Q: What does PBEsol give for SrCaTe4 [P4/nbm] (+0.8% uniaxial strain along [110])?
A: The volume is 32 Å^3/atom.

Q: What does HSE06+D3 give for C4H12Br4FeP [F-43m]?
A: The volume is 16 Å^3/atom.

Q: What does TM give for MoCr3Al2C2 (molybdenum chromium aluminum carbide) [P3m1, trigonal]?
A: The ΔE_f is -0.2 eV atom⁻¹.

Task: estimate the HSE12s result for Mo2CrRuN4 (molybdenum chromium ruthenium nitride) [P-3m1, trigonal] (ordering with P-3m1 symmetry, 9% of pairs unlike) (remark: doubtful: it includes the strain energy of another functional's geometry).
Answer: total energy minus that of the P-3m1 configuration in which 18% of pairs are unlike 202.2 meV atom⁻¹